DFT results

Formula  Symmetry  Method  Result
tetragonal As4Cu3La2Ni  P-4m2, no. 115  r2SCAN  unscreened free-electron (Drude) plasma energy 4.23 eV; minimum Drude plasma frequency over polarization directions 2.14 eV; position of the lowest plasmon resonance 15.48 eV; αs (opaque sample) 46 %; daylight transmission at 10 nm thickness 25 %; hyperbolic window width 0.00 eV
orthorhombic BrI3PdRb2  Amm2, no. 38  r²SCAN+rVV10  hole effective mass along the c axis 1.5 m0; mh* along a 1.6 m0; b-axis hole effective mass 1.7 m0